Simulation summary

Compound  Space group  Case  Functional  Remark  Result
SnS2  -  isolated sheet, biaxial strain ε∥ = -1.2%  PET-OMAD-S (machine-learned potential)  without LO-TO splitting  top zone-centre optical mode 360 cm⁻¹
ScRuZn5  P4/mmm  cell parameters taken from ScRuAl5  PET-OMat-S (machine-learned potential)  -  C44 55.14 GPa; Voigt-Reuss-Hill Poisson ratio ν_VRH 0.311; longitudinal sound velocity vl (polycrystalline) 4.365 km/s; polycrystalline shear wave velocity 2.285 km/s; Debye characteristic temperature from elastic data 294.7 K